{"formula": "glassy InGaZnO4", "case": "Zn atom (bonded to 5 O; 3.56 Å from the defect) at interstitial H (charge -1; as a hydroxyl; nearest metals Zn at 2.5 Å, Zn at 2.5 Å, Ga at 2.7 Å, In at 2.9 Å and Ga at 3.0 Å)", "xc": "DFT (r2SCAN)", "remark": "such values missed their lab check; a learned potential made the glass; it may ionize in a larger cell; metals trap two of the electrons, and in HSE06 such forms are almost never as stable as charge +1", "quadrupole coupling C_Q of ⁶⁷Zn [MHz]": -13.0, "field-gradient asymmetry η": 0.67}
{"formula": "Rh thermal ALD on Rh(111) with Rh(Me-amd)(CO)2 precursor and O2 co-reactant", "case": "doses: 10 Pa for 2 s then 100 Pa for 10 s, with 5 s purges, Me-amd: N,N'-dimethylacetamidinate", "xc": "a mean-field microkinetic model on rev-vdW-DF2 (worse than guessing on published processes)", "remark": "this model missed its lab check; the model has no sink for the precursor's carbon, so any that stays limits growth; unlimited, CVD-like growth from an endless supply of gas, with solid C favoured", "net Rh growth per cycle (400 °C) [atoms/nm²]": 28}
{"formula": "alpha-quartz SiO2", "sg": "No. 154", "case": "iridium incorporated on the silicon sublattice (Ir(Si)), N↑ − N↓ equivalent to 1 μB at q = +2 and 0 μB at q = +1", "xc": "hybrid DFT (HSE06)", "remark": "such values missed their lab check", "relaxation energy (charge +2, from the geometry of charge +1) [eV]": 1.04, "Huang Rhys factor (charge +2, from the geometry of charge +1)": 37, "effective phonon energy (charge +2, along the +2/+1 configuration coordinate) [meV]": 21, "relaxation energy (charge +1, from the geometry of charge +2) [eV]": 1.17, "Huang Rhys factor (charge +1, from the geometry of charge +2)": 35, "effective phonon energy (charge +1, along the +2/+1 configuration coordinate) [meV]": 26}
{"formula": "reaction tmm* + O* → CH2C(CH)CH2* + OH* on Ru(10-11)", "case": "tmm: trimethylenemethane", "xc": "r2SCAN+rVV10//rev-vdW-DF2", "remark": "the same calculation in rev-vdW-DF2 missed its lab check", "activation barrier from the separately adsorbed reactants [eV]": 1.50}